DFT results

trigonal Fe2Al (0001) surface in P-3m1, 5.1 Å film; PBEsol+DMFT; computed band gap: 0.00 eV
BaPtSi3 in I4mm; HSE06; computed band gap: 0.00 eV [experiment: band gap = 0 eV (BaNiSn3 type, a metal, no gap)]
monoclinic Na2PdZnO4 in P2/m; HSEsol; computed band gap: 1.82 eV
monoclinic HfZrS4 in C2/c, 2D sheet, 1 layer; HISS+SOC; computed band gap: 2.38 eV
SrScSb in P4/nmm, (100) surface, 4.5 Å film; HSE06; computed band gap: 0.27 eV
Cd2HgSSe2 in I-4m2, (100) surface, 8.5 Å film; HSE06; computed band gap: 1.82 eV
trigonal CoCu2Al3 (11-20) surface in P3m1, 6.8 Å film; HSE06; computed band gap: 0.00 eV
Na2CdSnS4 in I-4, (100) surface, 6.4 Å film; HSE06; computed band gap: 3.17 eV
Sc3Pd2In3 in P-62m; r2SCAN; computed band gap: 0.00 eV
cubic TiMnIrSn (110) surface in F-43m, 8.7 Å film; HSE06 (remark: doubtful); computed band gap: 0.00 eV
tetragonal Ni4Cu in I4/m; HSE12s; computed band gap: 0.00 eV
trigonal InAlPSb (11-20) surface in P3m1, 6.4 Å film; PBEsol; computed band gap: 0.71 eV
tetragonal HfAgGe2 (100) surface in P4/nmm, 9.6 Å film; HSE06; computed band gap: 0.00 eV
BaSr2In3, (101) film, about 8 Å thick ({310} on the underlying cubic axes); r2SCAN; computed band gap: 0.00 eV
InAl3P2As2 in Amm2; r2SCAN; computed band gap: 1.28 eV
orthorhombic Pt2Cu (100) surface in Cmcm, 7.5 Å film; HSE06; computed band gap: 0.00 eV